DFT results

- L21 GeMnRh₂: r2SCAN plasma frequency 4.68 eV, root mean square (RMS) electron velocity on the Fermi surface 6.51 ×10⁵ m/s, λ × ρ_0 15.5 ×10⁻¹⁶ Ω m², degree of transport spin polarisation 91 %
- Au₁₀Cu₂Sr (space group Fmmm): r2SCAN plasma frequency 5.03 eV, root mean square (RMS) electron velocity on the Fermi surface 8.74 ×10⁵ m/s, λ × ρ_0 18.0 ×10⁻¹⁶ Ω m², lowest free-carrier plasma energy 4.88 eV, largest principal plasma frequency 5.29 eV, ρ × λ (best axis) 17.0 ×10⁻¹⁶ Ω m²